Computed values

Heusler ScPd2In (Fm-3m) / DFT (PBEsol) / density of states within about 0.2 eV of the Fermi level: 0.491 states/eV per atom / mean Fermi velocity: 6.412 10⁵ m/s